Simulation summary

## In3Te (space group R-3m), (11-20) surface, 6.2 Å film
TM results
remark: doubtful
D(E) averaged from about 0.2 eV below to about 0.2 eV above E_F: 0.271 states/eV per atom

## BaAsF (space group C2/m)
rev-vdW-DF2 results
D(E) averaged from about 0.2 eV below to about 0.2 eV above E_F: 0.111 states/eV per atom

## Ag2In3 (space group C2/m)
TM results
D(E) averaged from about 0.2 eV below to about 0.2 eV above E_F: 0.364 states/eV per atom

## Pd4Cu3In2 (space group C2/m), (010) face, 6.0-Å-thick slab
hybrid DFT (HSE06) results
remark: doubtful
D(E) averaged from about 0.2 eV below to about 0.2 eV above E_F: 0.376 states/eV per atom

## ZrAu2Ga (space group Fm-3m), (110) face, 7.0-Å-thick slab
GAM results
remark: doubtful
D(E) averaged from about 0.2 eV below to about 0.2 eV above E_F: 0.693 states/eV per atom

## SrIrCuO5 (space group C2/c), (110) surface, 10.1 Å film
DFT (PBEsol) results
D(E) averaged from about 0.2 eV below to about 0.2 eV above E_F: 0.698 states/eV per atom
maximum local spin moment: 0.000 Bohr magnetons

## AgSb3 (space group R-3m), (11-20) face, 12.6-Å-thick slab
DFT (LDA) results
remark: doubtful: the cell's symmetry or starting geometry may have kept it from a lower structure
D(E) averaged from about 0.2 eV below to about 0.2 eV above E_F: 0.589 states/eV per atom

## MnAlTe4 (space group P2/m), ultrathin sheet, thickness of 2 layers
rev-vdW-DF2+SOC results
remark: doubtful
D(E) averaged from about 0.2 eV below to about 0.2 eV above E_F: 0.454 states/eV per atom

## TiPtAu, (001)-oriented slab, thickness: approx. 8 Å, indexing: ordered cell
BEEF-vdW results
D(E) averaged from about 0.2 eV below to about 0.2 eV above E_F: 0.936 states/eV per atom

## NiBiTe (space group P3m1), (11-20) surface, 4.0 Å film
DFT (LDA) results
remark: doubtful
D(E) averaged from about 0.2 eV below to about 0.2 eV above E_F: 0.897 states/eV per atom

## LaIr2GaGe (space group P4/nmm), (100) face, 12.6-Å-thick slab
r²SCAN+D3(BJ) results
D(E) averaged from about 0.2 eV below to about 0.2 eV above E_F: 0.511 states/eV per atom

## Ti2WSi2, (101) film, about 11 Å thick (on the ordered crystal's own axes), with Zr for the outermost Ti
DFT (LDA) results
D(E) averaged from about 0.2 eV below to about 0.2 eV above E_F: 0.529 states/eV per atom